Relaxed structures from a DFT study of interstitial H near the interface of Al2O3 on Si(001)

They can include metastable forms and reference structures, such as a clean host or a free molecule. Learned potentials proposed many of the starting structures, and made any amorphous part.

A periodic cell (Al54H5O93Si104, charge -1), relaxed in r2SCAN:
256
Lattice="10.8885 0 0 0 10.8885 0 0.0498 0.3116 31.9149" pbc="T T T"
O 3.923 7.042 0.029
Si 8.354 2.506 0.512
Si 0.232 5.286 0.499
Si 5.028 5.917 0.499
Si 5.999 10.404 0.479
Si 7.737 8.748 0.61
Si 10.684 0.394 0.667
Si 2.548 3.197 0.672
Si 3.008 8.233 0.703
Si 6.723 6.967 1.748
Si 6.844 1.314 1.837
Si 9.566 4.072 1.779
Si 1.352 6.949 1.816
Si 1.416 1.549 1.926
Si 9.482 9.671 1.887
Si 4.082 4.332 1.978
Si 4.309 9.649 1.985
Si 7.954 5.332 2.834
Si 5.474 2.805 3.139
Si 2.851 0.165 3.203
Si 0.07 8.356 3.184
Si 8.197 0.126 3.34
Si 10.89 2.853 3.305
Si 2.696 5.654 3.31
Si 5.554 8.253 3.366
H 8.869 6.288 3.818
Si 6.813 4.169 4.515
Si 1.442 9.701 4.545
Si 4.14 1.53 4.612
Si 1.37 4.244 4.647
Si 9.566 1.501 4.671
Si 4.111 6.956 4.668
Si 6.878 9.636 4.712
Si 9.803 7.205 4.861
Si 5.51 5.569 5.937
Si 0.079 0.142 5.962
Si 5.495 0.166 5.993
Si 2.772 2.884 5.973
Si 8.207 2.904 5.963
Si 2.767 8.348 5.976
Si 0.088 5.614 6.053
Si 8.244 8.358 6.101
Si 1.412 1.519 7.338
Si 4.152 4.239 7.324
Si 6.85 6.928 7.346
Si 4.128 9.69 7.349
Si 6.862 1.543 7.351
Si 9.565 4.249 7.35
Si 1.449 6.983 7.372
Si 9.621 9.726 7.383
Si 2.764 0.154 8.71
Si 8.253 0.206 8.723
Si 0.044 2.881 8.703
Si 5.491 2.898 8.696
Si 2.831 5.612 8.708
Si 8.221 5.602 8.722
Si 0.072 8.342 8.709
Si 5.5 8.32 8.7
Si 4.135 1.526 10.038
Si 1.426 4.25 10.037
Si 6.885 9.689 10.044
Si 9.59 1.547 10.126
Si 6.859 4.24 10.078
Si 4.171 6.959 10.1
Si 9.585 7 10.055
Si 1.406 9.688 10.103
Si 5.536 0.194 11.367
Si 2.761 2.863 11.388
Si 0.061 5.631 11.372
Si 2.776 8.31 11.43
Si 8.229 8.336 11.439
Si 0.045 0.154 11.484
Si 8.191 2.883 11.461
Si 5.56 5.626 11.46
Si 4.178 4.189 12.701
Si 9.554 4.317 12.721
Si 4.197 9.705 12.678
Si 1.416 1.537 12.814
Si 6.839 1.5 12.845
Si 1.391 6.951 12.787
Si 6.924 6.983 12.863
Si 9.534 9.695 12.857
Si 2.833 5.532 14.011
Si 10.851 2.957 14.062
Si 5.539 8.435 14.104
Si 2.865 11.006 14.067
Si 5.46 2.875 14.178
Si 8.289 5.592 14.244
Si 10.886 8.29 14.175
Si 8.158 0.161 14.283
Si 4.16 6.985 15.264
Si 1.453 4.204 15.369
Si 1.447 9.685 15.377
Si 9.507 1.672 15.53
Si 6.839 4.207 15.548
Si 4.109 1.485 15.569
Si 9.609 6.959 15.701
Si 6.773 9.69 15.724
Si 0.473 0.62 16.416
Si 2.167 2.299 16.574
Si 2.681 8.147 16.621
Si 5.693 5.915 16.651
Si 0.528 5.817 16.76
Si 7.976 8.107 17.037
Si 5.594 0.434 17.096
Si 7.959 2.734 17.051
O 1.587 7.022 17.18
O 6.853 6.912 17.314
O 6.965 1.389 17.523
H 0.163 0.34 17.849
H 4.891 5.376 17.767
O 3.599 8.733 17.806
O 2.194 2.366 18.243
O 0.432 5.046 18.207
O 8.514 8.757 18.412
O 8.291 3.346 18.489
O 5.193 0.376 18.741
Al 1.061 3.63 19.243
Al 1.605 0.854 19.273
O 1.498 10.028 19.287
Al 7.017 0.887 19.409
Al 3.731 8.27 19.459
O 8.779 0.61 19.61
O 2.502 4.674 19.595
O 5.432 7.619 19.606
O 0.339 2.056 19.685
Al 1.162 6.051 19.744
O 5.427 4.694 19.829
O 7.925 5.614 19.865
Al 8.644 9.638 19.942
Al 6.262 6.158 20.028
O 2.251 7.475 20.011
Al 7.627 3.777 20.15
O 10.692 7.21 20.095
O 6.579 2.293 20.323
O 6.906 10.167 20.333
Al 4.431 0.207 20.419
Al 0.858 8.782 20.357
O 2.884 1.048 20.507
Al 9.829 1.603 20.629
Al 3.909 4.425 20.57
O 0.273 4.684 20.571
Al 9.126 6.63 20.707
O 4.281 9.4 20.71
O 10.17 9.627 20.811
Al 6.024 8.711 20.977
O 8.081 8.105 21.093
O 9.071 3.134 21.17
O 4.131 3.032 21.627
O 6.111 6.61 21.786
O 5.224 0.727 21.929
O 10.611 0.93 22.046
O 3.411 5.494 21.999
Al 2.801 1.91 22.054
Al 5.848 2.494 22.069
O 6.928 4.052 22.056
Al 10.441 4.427 22.142
O 1.379 9.213 22.115
O 9.088 5.687 22.237
O 1.512 3.118 22.361
Al 10.641 10.033 22.519
O 6.216 9.131 22.745
Al 4.656 6.46 22.752
O 7.37 1.662 22.908
Al 8.208 8.437 22.895
Al 6.669 10.925 22.908
Al 8.326 3.113 22.974
Al 2.175 4.641 22.966
O 0.723 5.601 23.054
Al 7.222 5.569 23.098
O 9.998 8.298 23.182
O 8.354 10.211 23.25
O 2.174 0.901 23.337
O 3.983 7.955 23.263
Al 2.43 8.764 23.409
Al 0.423 1.803 23.516
O 10.07 3.167 23.453
Al 10.902 6.981 23.948
O 5.295 2.719 23.966
O 5.485 5.56 23.987
O 7.652 7.141 23.961
O 10.748 10.816 24.245
O 7.946 4.338 24.309
Al 4.983 9.173 24.276
O 2.994 4.099 24.404
O 5.741 10.822 24.505
O 1.466 7.835 24.571
Al 4.747 4.193 24.704
O 3.21 9.764 24.709
Al 9.132 10.48 24.838
Al 2.15 0.442 25.091
Al 5.074 1.414 25.092
O 1.039 2.052 25.299
O 10.239 6.15 25.352
Al 8.864 5.05 25.593
O 5.704 8.277 25.644
O 3.447 1.573 25.716
Al 7.395 7.668 25.652
O 8.544 9.042 25.697
Al 2.305 3.169 25.856
O 8.559 0.609 26.18
Al 1.992 8.422 26.2
O 7.708 6.08 26.442
O 1.432 10.205 26.424
O 4.468 4.329 26.478
O 1.836 4.924 26.485
O 5.875 2.014 26.561
O 9.87 4.208 26.804
O 3.461 7.423 26.756
Al 0.277 5.724 26.905
Al 3.358 5.686 27.058
Al 7.354 1.365 27.172
O 0.791 7.502 27.171
Al 5.173 8.093 27.412
Al 8.222 9.74 27.365
Al 4.706 2.849 27.669
O 2.704 2.902 27.749
O 7.251 8.271 27.674
Al 0.405 10.838 27.74
Al 9.677 2.963 27.991
O 9.931 9.7 27.954
O 7.962 2.645 28.163
Al 7.608 6.569 28.17
O 7.045 10.878 28.204
O 10.602 1.491 28.328
O 5.648 6.531 28.258
O 4.676 9.419 28.361
O 9.436 6.858 28.51
Al 10.638 8.107 28.476
O 0.523 5.205 28.668
O 4.413 1.341 28.755
O 3.298 5.269 28.842
Al 2.685 1.526 28.943
O 5.588 3.766 28.934
O 1.799 10.915 28.913
Al 1.897 4.176 28.96
Al 5.443 10.744 29.112
O 7.952 5.207 29.293
Al 4.986 5.386 29.405
Al 7.267 3.62 29.518
Al 9.81 5.387 29.611
O 9.915 3.499 29.674
O 1.627 2.647 29.912
O 0.589 8.551 29.86
Al 10.822 2.027 30.184
Al 1.412 9.916 30.364
O 5.691 10.909 30.824
O 0.404 0.382 31.016
O 5.494 5.529 31.021
O 7.519 3.098 31.118
O 10.294 6.027 31.141
H 8.23 8.693 31.142
H 3.433 2.9 31.511
O 2.63 9.618 31.493
O 9.744 1.887 31.802
O 1.512 4.574 31.876

A periodic cell (Al54H5O93Si104, charge -1), relaxed in r2SCAN:
256
Lattice="10.8885 0 0 0 10.8885 0 0.0498 0.3116 31.9149" pbc="T T T"
O 1.469 4.253 0.029
Si 0.251 5.294 0.542
Si 4.972 5.98 0.452
Si 7.729 8.905 0.526
Si 5.973 10.507 0.471
Si 8.368 2.589 0.568
Si 10.696 0.454 0.692
Si 2.58 3.197 0.705
Si 2.975 8.249 0.695
Si 6.578 7.219 1.6
Si 1.353 6.971 1.838
Si 6.85 1.37 1.85
Si 9.646 4.097 1.904
Si 9.483 9.708 1.875
Si 1.47 1.527 1.957
Si 4.117 4.375 1.98
Si 4.316 9.648 1.96
H 7.586 6.157 2.285
Si 2.869 0.137 3.208
Si 5.524 2.864 3.156
Si 0.013 8.327 3.192
Si 8.197 0.144 3.344
Si 0.056 2.799 3.335
Si 2.706 5.663 3.319
Si 5.534 8.293 3.368
Si 8.497 5.331 3.457
Si 4.173 1.533 4.594
Si 6.866 4.156 4.627
Si 1.434 9.673 4.552
Si 9.572 1.489 4.694
Si 1.393 4.232 4.655
Si 4.123 6.955 4.673
Si 9.632 6.969 4.654
Si 6.891 9.636 4.714
Si 0.086 0.114 5.965
Si 5.508 0.16 5.991
Si 2.794 2.863 5.965
Si 8.209 2.857 6.027
Si 0.064 5.604 6.016
Si 5.504 5.569 5.959
Si 2.768 8.332 5.981
Si 8.252 8.283 6.029
Si 1.429 1.492 7.333
Si 4.159 4.21 7.327
Si 6.861 6.918 7.35
Si 9.636 9.65 7.349
Si 4.136 9.677 7.342
Si 6.874 1.485 7.391
Si 9.583 4.232 7.359
Si 1.45 6.948 7.37
Si 2.775 0.132 8.706
Si 8.266 0.109 8.709
Si 0.056 2.852 8.694
Si 5.498 2.869 8.703
Si 2.829 5.577 8.699
Si 8.232 5.576 8.722
Si 0.084 8.308 8.714
Si 5.503 8.3 8.691
Si 4.138 1.501 10.041
Si 1.43 4.221 10.035
Si 9.594 1.493 10.093
Si 6.868 4.216 10.074
Si 4.17 6.931 10.083
Si 9.589 6.972 10.058
Si 6.89 9.644 10.056
Si 1.416 9.666 10.095
Si 5.542 0.166 11.365
Si 2.764 2.836 11.391
Si 8.197 2.845 11.44
Si 0.064 5.601 11.37
Si 2.782 8.283 11.421
Si 0.05 0.127 11.479
Si 5.562 5.602 11.452
Si 8.231 8.305 11.451
Si 4.181 4.166 12.697
Si 9.558 4.28 12.711
Si 4.203 9.675 12.674
Si 1.421 1.509 12.816
Si 6.849 1.472 12.84
Si 1.398 6.923 12.784
Si 6.927 6.95 12.869
Si 9.539 9.671 12.858
Si 2.84 5.51 14.007
Si 10.856 2.931 14.06
Si 5.545 8.409 14.103
Si 2.873 10.979 14.059
Si 5.466 2.85 14.167
Si 8.295 5.556 14.235
Si 10.894 8.266 14.169
Si 8.165 11.024 14.282
Si 4.162 6.964 15.264
Si 1.455 4.187 15.364
Si 1.451 9.664 15.37
Si 9.51 1.651 15.529
Si 6.842 4.185 15.539
Si 4.111 1.464 15.559
Si 9.608 6.937 15.691
Si 6.774 9.672 15.724
Si 0.479 0.6 16.413
Si 2.171 2.281 16.567
Si 5.698 5.892 16.646
Si 2.682 8.129 16.617
Si 0.528 5.801 16.755
Si 7.961 2.721 17.047
Si 7.976 8.09 17.035
Si 5.594 0.421 17.094
O 1.588 7.006 17.182
O 6.856 6.891 17.313
O 6.966 1.377 17.521
H 0.17 0.319 17.847
H 4.9 5.346 17.761
O 3.597 8.723 17.799
O 2.199 2.358 18.237
O 0.427 5.035 18.205
O 8.515 8.743 18.41
O 8.286 3.342 18.483
O 5.19 0.374 18.739
Al 1.068 3.627 19.238
Al 1.608 0.853 19.269
O 1.509 10.025 19.289
Al 7.017 0.889 19.407
Al 3.73 8.274 19.456
O 8.779 0.612 19.606
O 2.509 4.676 19.583
O 5.433 7.625 19.599
O 0.341 2.056 19.678
Al 1.165 6.052 19.736
O 5.433 4.698 19.829
O 7.927 5.619 19.86
Al 8.645 9.639 19.935
Al 6.264 6.166 20.019
O 2.252 7.475 20.011
Al 7.625 3.782 20.142
O 10.694 7.21 20.091
O 6.58 2.296 20.322
O 6.907 10.169 20.328
Al 4.43 0.209 20.417
Al 0.86 8.782 20.358
O 2.884 1.051 20.507
Al 9.829 1.609 20.623
Al 3.911 4.43 20.565
O 0.288 4.683 20.574
Al 9.125 6.638 20.702
O 4.281 9.401 20.71
O 10.172 9.63 20.806
Al 6.024 8.713 20.976
O 8.081 8.111 21.092
O 9.07 3.141 21.163
O 4.131 3.038 21.623
O 6.109 6.622 21.779
O 5.223 0.734 21.926
O 10.612 0.937 22.04
O 3.411 5.501 21.993
Al 2.806 1.912 22.053
Al 5.848 2.503 22.064
O 6.928 4.06 22.055
Al 10.44 4.436 22.139
O 1.378 9.218 22.115
O 9.088 5.696 22.233
O 1.517 3.12 22.368
Al 10.641 10.041 22.516
Al 4.654 6.471 22.745
O 6.215 9.14 22.744
O 7.367 1.672 22.909
Al 8.208 8.448 22.892
Al 6.667 10.934 22.906
Al 8.325 3.123 22.971
Al 2.174 4.649 22.962
O 0.722 5.61 23.055
Al 7.222 5.58 23.095
O 9.997 8.308 23.18
O 8.351 10.222 23.249
O 2.177 0.902 23.335
O 3.98 7.965 23.264
O 10.069 3.175 23.447
Al 2.428 8.776 23.411
Al 0.424 1.812 23.51
Al 10.904 6.994 23.946
O 5.292 2.733 23.962
O 5.485 5.573 23.982
O 7.653 7.152 23.96
O 10.744 10.83 24.242
O 7.948 4.352 24.308
Al 4.981 9.184 24.276
O 2.993 4.121 24.407
O 5.737 10.834 24.503
O 1.462 7.85 24.574
Al 4.747 4.207 24.7
O 3.207 9.771 24.718
Al 9.129 10.498 24.837
Al 2.153 0.458 25.092
Al 5.079 1.43 25.091
O 1.041 2.065 25.292
O 10.24 6.168 25.353
Al 8.864 5.068 25.591
O 5.705 8.292 25.644
O 3.451 1.59 25.711
Al 7.396 7.685 25.65
O 8.543 9.061 25.698
Al 2.303 3.184 25.852
O 8.554 0.626 26.183
Al 1.991 8.448 26.199
O 7.715 6.102 26.445
O 1.432 10.232 26.431
O 4.471 4.348 26.476
O 1.833 4.943 26.494
O 5.881 2.038 26.556
O 9.865 4.229 26.807
O 3.46 7.447 26.754
Al 0.274 5.75 26.907
Al 3.361 5.71 27.047
Al 7.355 1.389 27.181
O 0.787 7.53 27.175
Al 5.174 8.115 27.412
Al 8.218 9.764 27.364
O 2.695 2.92 27.737
Al 4.71 2.872 27.664
O 7.248 8.295 27.677
Al 0.4 10.872 27.741
Al 9.67 2.991 28
O 9.929 9.731 27.953
O 7.959 2.661 28.187
O 5.648 6.548 28.245
Al 7.609 6.594 28.173
O 7.038 10.9 28.208
O 10.607 1.529 28.331
O 4.676 9.436 28.368
O 9.432 6.892 28.534
Al 10.635 8.139 28.48
O 4.403 1.364 28.734
O 0.516 5.234 28.672
O 3.298 5.288 28.827
Al 2.677 1.554 28.942
O 5.592 3.781 28.941
Al 1.894 4.202 28.926
O 1.785 10.946 28.928
Al 5.431 10.775 29.107
O 7.952 5.233 29.296
Al 4.983 5.405 29.389
Al 7.27 3.648 29.543
Al 9.81 5.418 29.63
O 9.909 3.53 29.68
O 1.632 2.689 29.911
O 0.568 8.584 29.875
Al 10.828 2.081 30.2
Al 1.371 9.96 30.38
O 5.641 10.996 30.819
O 0.356 0.434 31.02
O 5.482 5.566 31.005
H 8.195 8.862 31.048
O 7.548 3.186 31.163
O 10.299 6.003 31.181
H 3.442 2.905 31.524
O 2.564 9.676 31.538
O 9.79 2.006 31.88
O 3.843 7.332 31.872

A periodic cell (Al54H5O93Si104, charge -1), relaxed in r2SCAN:
256
Lattice="10.8885 0 0 0 10.8885 0 0.0498 0.3116 31.9149" pbc="T T T"
O 4.043 7.144 0.119
Si 8.356 2.606 0.537
Si 2.783 3.191 0.49
Si 5.11 5.966 0.535
Si 5.996 10.456 0.509
Si 10.697 0.491 0.671
Si 10.456 5.975 0.713
Si 3.033 8.299 0.702
Si 7.735 8.817 0.694
H 9.489 7.09 0.974
Si 6.853 1.381 1.846
Si 1.452 1.693 1.84
Si 1.389 7.005 1.82
Si 9.471 4.233 1.906
Si 6.775 7.033 1.873
Si 9.507 9.757 1.908
Si 4.132 4.36 1.966
Si 4.277 9.742 1.998
Si 2.805 0.262 3.184
Si 5.521 2.889 3.17
Si 8.127 5.627 3.225
Si 0.056 8.379 3.197
Si 0.018 2.938 3.257
Si 2.707 5.669 3.275
Si 8.202 0.193 3.352
Si 5.502 8.332 3.378
Si 1.41 9.768 4.548
Si 4.139 1.588 4.589
Si 9.572 1.583 4.647
Si 1.371 4.297 4.63
Si 6.811 4.264 4.603
Si 9.545 7.009 4.557
Si 4.075 6.997 4.659
Si 6.866 9.695 4.703
Si 0.054 0.2 5.957
Si 5.473 0.207 5.984
Si 2.754 2.924 5.96
Si 8.194 2.941 5.983
Si 5.449 5.617 5.974
Si 0.009 5.663 5.964
Si 8.231 8.332 6.01
Si 2.732 8.398 5.964
Si 1.402 1.551 7.334
Si 6.843 1.563 7.347
Si 4.102 4.272 7.337
Si 9.557 4.294 7.343
Si 1.384 7.021 7.329
Si 6.833 6.97 7.338
Si 4.106 9.724 7.339
Si 9.594 9.724 7.33
Si 2.745 0.181 8.703
Si 8.222 0.187 8.689
Si 0.026 2.908 8.692
Si 5.467 2.926 8.692
Si 2.754 5.642 8.684
Si 8.197 5.632 8.712
Si 5.474 8.349 8.689
Si 0.041 8.374 8.702
Si 4.115 1.546 10.032
Si 1.392 4.274 10.038
Si 9.558 7.023 10.047
Si 6.859 9.705 10.042
Si 9.563 1.543 10.085
Si 6.841 4.264 10.065
Si 4.127 6.978 10.067
Si 1.387 9.713 10.088
Si 5.511 0.212 11.367
Si 2.74 2.884 11.385
Si 8.165 2.888 11.44
Si 5.527 5.643 11.44
Si 0.029 5.652 11.373
Si 2.752 8.329 11.42
Si 8.204 8.352 11.44
Si 0.021 0.172 11.472
Si 4.163 4.201 12.697
Si 9.529 4.319 12.709
Si 4.176 9.717 12.677
Si 1.399 1.548 12.806
Si 6.822 1.511 12.842
Si 1.376 6.963 12.782
Si 6.897 6.991 12.856
Si 9.517 9.709 12.853
Si 2.817 5.542 14.003
Si 10.834 2.964 14.053
Si 5.521 8.446 14.103
Si 2.849 11.021 14.068
Si 5.444 2.884 14.182
Si 8.26 5.589 14.234
Si 10.875 8.303 14.17
Si 8.14 0.167 14.277
Si 4.146 6.989 15.257
Si 1.44 4.207 15.355
Si 1.436 9.696 15.377
Si 9.491 1.673 15.518
Si 4.093 1.493 15.579
Si 6.827 4.205 15.56
Si 9.594 6.959 15.678
Si 6.757 9.701 15.723
Si 0.45 0.623 16.417
Si 2.145 2.305 16.582
Si 2.675 8.155 16.62
Si 0.518 5.822 16.742
Si 5.677 5.918 16.652
Si 7.97 8.109 17.019
Si 5.584 0.443 17.118
Si 7.961 2.724 17.064
O 1.568 7.036 17.148
O 6.846 6.918 17.28
O 6.962 1.387 17.525
H 0.127 0.336 17.843
H 4.879 5.385 17.773
O 3.61 8.714 17.8
O 2.167 2.371 18.243
O 0.442 5.04 18.174
O 8.529 8.756 18.378
O 8.34 3.325 18.488
O 5.188 0.374 18.755
Al 1.608 0.855 19.286
Al 1.001 3.635 19.271
O 1.498 10.031 19.262
Al 7.023 0.857 19.436
Al 3.755 8.241 19.456
O 8.782 0.579 19.606
O 2.444 4.66 19.649
O 5.451 7.586 19.607
O 0.332 2.036 19.707
Al 1.15 6.055 19.745
O 5.363 4.701 19.821
O 7.931 5.566 19.873
Al 8.656 9.588 19.94
O 2.259 7.468 19.988
Al 6.267 6.114 20.058
O 10.699 7.226 20.071
Al 7.7 3.737 20.178
O 6.603 2.291 20.317
Al 0.869 8.783 20.348
O 6.923 10.119 20.314
Al 4.416 0.2 20.45
O 2.872 1.047 20.525
O 0.141 4.732 20.512
Al 3.876 4.412 20.602
Al 9.832 1.541 20.655
Al 9.178 6.541 20.722
O 4.29 9.383 20.699
O 10.185 9.622 20.8
Al 6.032 8.679 20.975
O 8.124 8.052 21.08
O 9.109 3.081 21.195
O 4.129 3.006 21.645
O 6.143 6.593 21.795
O 5.275 0.706 21.915
Al 2.709 1.975 22.037
O 3.439 5.498 22.018
O 10.59 0.884 22.078
Al 5.865 2.485 22.084
O 6.962 4.03 22.055
O 1.386 9.192 22.112
O 1.493 3.264 22.21
Al 10.547 4.35 22.165
O 9.124 5.623 22.265
Al 10.625 9.982 22.526
O 6.232 9.107 22.729
Al 4.701 6.433 22.772
O 7.417 1.634 22.897
Al 8.228 8.385 22.883
Al 6.707 10.901 22.889
Al 8.364 3.094 22.99
Al 2.216 4.663 23.005
Al 7.262 5.533 23.118
O 0.757 5.611 23.059
O 10.018 8.261 23.182
O 8.382 10.165 23.212
O 2.069 0.976 23.316
O 4.008 7.917 23.262
Al 2.456 8.725 23.391
O 10.11 3.107 23.494
Al 0.327 1.658 23.64
O 5.378 2.724 23.968
O 5.522 5.52 23.992
Al 0.037 6.962 23.976
O 7.664 7.116 23.972
O 7.99 4.312 24.329
Al 5.005 9.17 24.252
O 10.708 10.781 24.272
O 3.021 4.009 24.396
O 5.823 10.798 24.5
O 1.496 7.829 24.587
O 3.263 9.816 24.562
Al 4.771 4.169 24.736
Al 9.083 10.457 24.834
Al 2.219 0.402 25.055
Al 5.139 1.396 25.066
O 1.029 1.953 25.384
O 10.268 6.135 25.377
O 3.495 1.515 25.566
Al 8.883 5.059 25.616
O 5.677 8.256 25.641
Al 7.374 7.655 25.664
O 8.526 9.026 25.685
Al 2.316 3.097 25.883
O 8.535 0.598 26.17
Al 1.979 8.339 26.25
O 1.832 4.883 26.426
O 1.51 10.14 26.404
O 4.522 4.364 26.498
O 7.712 6.072 26.455
O 5.869 1.995 26.574
O 3.446 7.359 26.803
O 9.886 4.23 26.85
Al 0.326 5.657 26.945
Al 3.307 5.594 27.119
Al 7.345 1.346 27.188
O 0.778 7.46 27.209
Al 5.148 8.063 27.421
Al 8.23 9.73 27.36
O 2.858 2.771 27.605
Al 4.71 2.847 27.688
O 7.248 8.269 27.653
Al 0.451 10.839 27.678
O 9.964 9.699 27.904
Al 9.694 2.938 27.977
O 7.975 2.627 28.163
Al 7.597 6.575 28.183
O 7.061 10.859 28.226
O 10.606 1.467 28.303
O 5.675 6.539 28.308
O 4.682 9.398 28.378
Al 10.631 8.11 28.494
O 9.4 6.896 28.565
O 0.567 5.259 28.748
O 4.456 1.331 28.829
Al 2.711 1.585 28.892
O 3.304 5.251 28.907
O 1.801 10.955 28.904
O 5.601 3.766 28.966
Al 5.444 10.731 29.128
O 7.963 5.189 29.277
Al 5.002 5.385 29.437
Al 7.281 3.609 29.509
Al 9.799 5.377 29.573
O 9.927 3.481 29.656
Al 1.853 4.52 29.715
O 1.653 2.664 29.878
O 0.557 8.591 29.89
Al 10.875 2.033 30.115
Al 1.398 9.966 30.345
O 5.729 10.877 30.848
O 0.357 0.425 31.019
O 7.526 3.16 31.141
O 5.544 5.589 31.051
O 10.379 5.903 31.091
H 8.181 8.75 31.217
O 2.155 4.638 31.443
O 2.614 9.648 31.482
H 3.727 2.568 31.644
O 9.769 2.017 31.894
